With rSCAN, we obtain for Mg2YSbO6 [R3] a formation energy per atom of -2.83 eV per atom.